DFT results

Formula, Symmetry, Case, Theory, Remark, Result, expt.
TiSeTe, -, "sheet, on the lattice of HfSeTe", DFT-LDA, doubtful, average DOS within approximately ±0.2 eV of the Fermi level 0.294 states/eV per atom, -
rhombohedral NiCoSi4, R-3m, +2% biaxial strain in the (0001) plane, vdW-DF-cx, -, average DOS within approximately ±0.2 eV of the Fermi level 0.213 states/eV per atom; strain energy Es 10.50 meV per atom; ⟨σ∥⟩ (tension positive) 6.111 GPa, -
monoclinic Ni2PtMn, P2/m, -, DFT (PBE), -, average DOS within approximately ±0.2 eV of the Fermi level 0.866 states/eV per atom; mean magnitude of the group velocity on the Fermi surface 3.305 10⁵ m/s; degree of spin polarisation around EF -36.46 %; maximum spin magnetic moment on a single atom 3.444 Bohr magnetons, -
cubic In2IrLi, Fm-3m, -, r2SCAN+SOC, -, average DOS within approximately ±0.2 eV of the Fermi level 0.354 states/eV per atom; mean magnitude of the group velocity on the Fermi surface 8.798 10⁵ m/s, -
orthorhombic AlBiO3, Pmm2, at 6 GPa, WC, doubtful, average DOS within approximately ±0.2 eV of the Fermi level 0.396 states/eV per atom, -
δ-titanium hydride, -, -, DFT (PBE), -, average DOS within approximately ±0.2 eV of the Fermi level 0.581 states/eV per atom; mean magnitude of the group velocity on the Fermi surface 1.902 10⁵ m/s, -
hexagonal vanadium monoselenide, P6_3/mmc, on the lattice of VP, r2SCAN meta-GGA, -, average DOS within approximately ±0.2 eV of the Fermi level 0.660 states/eV per atom, -
monoclinic NiCo2FeB4, Pm, -1% biaxial strain in the (010) plane, DFT-LDA, doubtful, average DOS within approximately ±0.2 eV of the Fermi level 0.167 states/eV per atom, -
CdSnS3, -, "sheet, +1.5% biaxial strain in its plane", DFT-LDA, -, average DOS within approximately ±0.2 eV of the Fermi level 0.321 states/eV per atom, -
hexagonal Pb2InAg, P-6m2, -, DFT-LDA, -, average DOS within approximately ±0.2 eV of the Fermi level 0.459 states/eV per atom, -
rock salt titanium nitride, Fm-3m, "+1.5% uniaxial strain along [111], other dimensions held", optB88-vdW, -, average DOS within approximately ±0.2 eV of the Fermi level 0.442 states/eV per atom; mean magnitude of the group velocity on the Fermi surface 6.742 10⁵ m/s, -
orthorhombic AlTa, Cmmm, -, revPBE, -, average DOS within approximately ±0.2 eV of the Fermi level 0.360 states/eV per atom; mean magnitude of the group velocity on the Fermi surface 5.650 10⁵ m/s, -
orthorhombic Sn2Cu3Ag3, Pmm2, -1.5% biaxial strain in the (100) plane, DFT (PBE), -, average DOS within approximately ±0.2 eV of the Fermi level 0.265 states/eV per atom; ⟨σ∥⟩ (tension positive) -1.682 GPa, -
trigonal Ta2HfC2Si, P3m1, +3% shear strain between [0001] and [1-100], rev-vdW-DF2, -, average DOS within approximately ±0.2 eV of the Fermi level 0.403 states/eV per atom, -
tetragonal Ni3Fe2Mn, P4/mmm, +0.5% biaxial strain in the (001) plane, rSCAN, -, average DOS within approximately ±0.2 eV of the Fermi level 0.541 states/eV per atom; degree of spin polarisation around EF -42.87 %; maximum spin magnetic moment on a single atom 3.429 Bohr magnetons, -
tetragonal lanthanum dicarbide, I4/mmm, +0.8% uniaxial strain along [001], r2SCAN meta-GGA, -, average DOS within approximately ±0.2 eV of the Fermi level 0.333 states/eV per atom; mean magnitude of the group velocity on the Fermi surface 7.445 10⁵ m/s; strain energy Es 1.140 meV per atom; uniaxial stress (tension positive) 2.604 GPa, -
hexagonal CoTiGe, P-62m, -, DFT (PBE), -, average DOS within approximately ±0.2 eV of the Fermi level 0.829 states/eV per atom; maximum spin magnetic moment on a single atom 0.000 Bohr magnetons, -
hexagonal In2CuGeO6, P-6m2, +1.2% biaxial strain in the (0001) plane, r2SCAN meta-GGA, -, average DOS within approximately ±0.2 eV of the Fermi level 0.075 states/eV per atom; degree of spin polarisation around EF -51.35 %; maximum spin magnetic moment on a single atom 0.714 Bohr magnetons; strain energy Es 2.079 meV per atom; ⟨σ∥⟩ (tension positive) 2.495 GPa, -
alpha-scandium, -, -, DFT (PBEsol), -, average DOS within approximately ±0.2 eV of the Fermi level 1.941 states/eV per atom; directionally averaged bare plasma frequency 3.944 eV; unscreened plasma energy in the basal plane 3.217 eV; intraband plasma energy for polarisation parallel to the c axis 5.095 eV; orientation-averaged ρλ product 8.708 10⁻¹⁶ Ω m²; ρλ perpendicular to the c-axis 13.62 10⁻¹⁶ Ω m², -
TaCu, C2/m, -, optB88-vdW, -, average DOS within approximately ±0.2 eV of the Fermi level 0.683 states/eV per atom, -
cubic VMg7, Fm-3m, -, DFT (PBE), not the ground state, average DOS within approximately ±0.2 eV of the Fermi level 0.751 states/eV per atom; degree of spin polarisation around EF 9.48 %; maximum spin magnetic moment on a single atom 2.514 Bohr magnetons, -
Co, I4/mmm, -, DFT (PBE), -, average DOS within approximately ±0.2 eV of the Fermi level 1.316 states/eV per atom; mean magnitude of the group velocity on the Fermi surface 3.436 10⁵ m/s; degree of spin polarisation around EF -78.79 %; maximum spin magnetic moment on a single atom 1.752 Bohr magnetons, "Co (phase not stated): ordered moment = 1.71 μB (for Co, spin moment, 3d plus 4s, neutron diffraction)"
orthorhombic RhRu7, Amm2, +3.6% shear strain between [001] and [100], r2SCAN meta-GGA, -, average DOS within approximately ±0.2 eV of the Fermi level 0.821 states/eV per atom; strain energy Es 10.26 meV per atom; stress in shear 6.822 GPa, -
KNaPbN2, P-4m2, +1.5% uniaxial strain along [110], DFT (PBEsol), doubtful, average DOS within approximately ±0.2 eV of the Fermi level 0.171 states/eV per atom, -